ordered Hg0.5Mg0.5S (P3m1, no. 156)
functional: DFT (PBEsol)
E_f: -0.79 eV/atom